Calculated properties

r2SCAN gives interstitial Cl in Ti2In2N (space group R-3m) a relaxation volume Ω_rel of an interstitial chlorine atom of 25.6 Å3 and a change in the cell's net magnetic moment due to a single chlorine interstitial of 0.00 μ_B.